First-principles data

1. GeSb4Se4 (space group P-3m1): r2SCAN+D4 cell volume per atom 27.5 Å³ per atom
2. InLuN2 (space group R-3m): HSE calculated energy band gap 2.61 eV